DFT-PBEsol gives In2GaSb3 in I-4m2 a bulk elastic modulus of 45 GPa.